At the DFT (PBEsol) level, ordered Sn0.0625Ge0.0625Si0.875 [P-42m] shows a lattice constant a of 5.515 Å and a lattice constant c of 11.03 Å.